First-principles data

[PET-OMAD-S (machine-learned potential)] orthorhombic LaSc3Ge4Si4 (No. 21) (remark: doubtful: the cell and its end members may not have kept one structure): mixing enthalpy with respect to I-4m2 LaGeSi and I-4m2 ScGeSi = 23.23 meV/atom